Simulation summary

PBEsol predicts that a calcium-for-strontium substitution (CaSr) (14-fold site) in Sr9Sn3O2 [P-3m1] (11.1% Ca) has a theoretical energy of the lowest unoccupied state relative to the highest occupied state of 0.000 eV.
HISS gives zinc-blende BeS [F-43m] a theoretical maximum gap around the Fermi energy of 4.556 eV and a theoretical energy of the lowest unoccupied state relative to the highest occupied state of 4.556 eV. When it is measured, the band gap is 5.5 eV.
LDA gives Hf8C2N3 [C2/m] (remark: doubtful: it includes the strain energy of another functional's geometry) a formation energy per atom of -1.43 eV per atom.
r²SCAN predicts that a neutral vacancy on the oxygen sublattice (VO) (site 6 of 8) in CaLa3Ti4O12 [Pm] (40-atom cell) has an average nearest-neighbor outward relaxation at the defect site of -0.008 Å and a largest displacement magnitude among host-lattice atoms of 0.099 Å.
SevenNet-l3i5 (machine-learned potential) predicts that TaWMo2 [Imm2] has a volume per atom of 16.4 A^3/atom.
PBEsol predicts that the (010) surface of MgCu2O3 [Pmmn] (4.7 Å film) has a work function of 5.72 eV.
HSE06 gives Mg3Y3PdCuAl [P3] a N(E) within ~0.4 eV of EF of 0.603 states/eV per atom.
PBEsol predicts that Hf substituting for Nb in ZrNbV2Ge2 [P4mm] (1 in 4) has an energy of substitution of -0.53 eV.